Calculated properties

crystal; symmetry; system; functional; ionisation energy [eV]
CdAl4Sb4S; R3m; (11-20) surface; r²SCAN+rVV10; 5.2